Compound  Space group  Method  Compression modulus [GPa]
GeSi7O16  P3121  r2SCAN  40